Calculated properties

| Crystal | Case | Functional | Remark | Result |
|---|---|---|---|---|
| porous methylated silica glass (SiCOH) containing two CH3 groups per three Si (modeled by Si27C18O45H54) | one CO2 molecule, at one cell's bottleneck, centred 2.68 Å from the nearest atom of the undisturbed glass, closest contact C to H 2.72 Å | r²SCAN+rVV10 | not checked against measurements; the glass is a bond-switching model; a lower path may be missing | barrier to permeation (highest point of the easiest path through the glass, relative to the free gas) -0.21 eV; barrier to diffusion (highest point of the easiest path through the glass, relative to the lowest site) 0.24 eV; zero-point correction to the barrier to permeation 0.01 eV |
| BPSG (Si28B6P4O75 model, Si:B:P = 14:3:2) | one Kr atom, at one cell's bottleneck, in a ring of 5 Si, 1 B, 1 P and 7 O atoms, centred 2.05 Å from the nearest atom of the undisturbed glass, closest contact Kr to O 2.66 Å | rev-vdW-DF2 on r²SCAN+rVV10 geometries | not checked against measurements; the glass is a bond-switching model | barrier to permeation (highest point of the easiest path through the glass, relative to the free gas) 1.59 eV; barrier to diffusion (highest point of the easiest path through the glass, relative to the lowest site) 1.71 eV |
| amorphous SiC:H with a hydrogen content of 42 at.% (simulation cell Si40C44H60) | one H2O molecule, at one cell's bottleneck, centred 1.4 Å from the nearest atom of the undisturbed glass, closest contact H to H 1.45 Å | rev-vdW-DF2 on r²SCAN+rVV10 geometries | not checked against measurements; the glass is a bond-switching model | barrier to permeation (highest point of the easiest path through the glass, relative to the free gas) 0.52 eV; barrier to diffusion (highest point of the easiest path through the glass, relative to the lowest site) 0.91 eV |
| amorphous SiOCN with 11% H (modelled as Si40O40N18C10H14) | one Xe atom, at one cell's bottleneck, in a ring of 11 Si, 2 C, 2 N and 7 O atoms, centred 2.32 Å from the nearest atom of the undisturbed glass, closest contact Xe to H 2.56 Å | r²SCAN on r²SCAN+rVV10 geometries | not checked against measurements; the glass is a bond-switching model | barrier to permeation (highest point of the easiest path through the glass, relative to the free gas) 1.43 eV; barrier to diffusion (highest point of the easiest path through the glass, relative to the lowest site) 1.53 eV |
| low-density amorphous SiO2 | one N2 molecule, at one cell's bottleneck, in a ring of 8 Si and 8 O atoms, centred 2.37 Å from the nearest atom of the undisturbed glass, closest contact N to O 2.64 Å | PBE0-D3(BJ) on r²SCAN+rVV10 geometries | not checked against measurements; the glass is a bond-switching model | barrier to permeation (highest point of the easiest path through the glass, relative to the free gas) 0.55 eV; barrier to diffusion (highest point of the easiest path through the glass, relative to the lowest site) 0.79 eV |
| a-C:H with 36 at.% H (modeled as C96H54) | one H2O molecule, at one cell's bottleneck, in a ring of 24 C atoms, centred 1.65 Å from the nearest atom of the undisturbed glass, closest contact H to C 1.77 Å | r²SCAN on r²SCAN+rVV10 geometries | not checked against measurements; the glass is a bond-switching model; for the intact gas, which may also react with the glass | barrier to permeation (highest point of the easiest path through the glass, relative to the free gas) 0.78 eV; barrier to diffusion (highest point of the easiest path through the glass, relative to the lowest site) 1.15 eV |
| amorphous Nb2O5 | one Ar atom | PBE0-D3(BJ) on r²SCAN+rVV10 geometries | not checked against measurements; a learned potential made the glass; in some cells the top is approximate, as no saddle converged | barrier to permeation (highest point of the easiest path through the glass, relative to the free gas, median over 5 cells) 2.32 eV; barrier to diffusion (highest point of the easiest path through the glass, relative to the lowest site, median over 5 cells) 1.97 eV |
| Al2SiO5 in the amorphous state | one Ar atom, at one cell's bottleneck, in a ring of 4 Al, 2 Si and 6 O atoms, centred 1.58 Å from the nearest atom of the undisturbed glass, closest contact Ar to O 2.51 Å | r²SCAN on r²SCAN+rVV10 geometries | not checked against measurements; a learned potential made the glass; bonds of the glass change | barrier to permeation (highest point of the easiest path through the glass, relative to the free gas) 4.01 eV; barrier to diffusion (highest point of the easiest path through the glass, relative to the lowest site) 3.61 eV |